First-principles data

Within r2SCAN+rVV10, the (001) surface of GeO2 (Pnma) (12.2 Å film) (remark: doubtful: it includes the strain energy of another functional's geometry) is found to have a surface energy per unit area of 1.73 J m-2.
Within LDA, the (101) face of zinc aluminum selenide (I-42m) (14.6 Å thick film) (remark: doubtful: it includes the strain energy of another functional's geometry) is found to have a surface energy per unit area of 0.68 J m-2.